Simulation summary

adsorbate-free Ge(001)-(2×1), reaction SnH4(g) → SnH3* + H* (dissociative adsorption; SnH3 goes to the Ge atom and H to the Sn atom) at neighbouring atoms of two dimers in one row (bare Ge and bare Sn), A = 2.56 nm² per surface cell by r2SCAN+rVV10 -> R(Sn-Ge) in the transition-state geometry, new bond 3.86 Å, R(H-Sn) in the transition-state geometry, new bond 1.83 Å, d(Sn–H) at the TS (bond cleaved) 2.08 Å, lower bound on ν<sub>imag</sub> at the transition state 120 cm^-1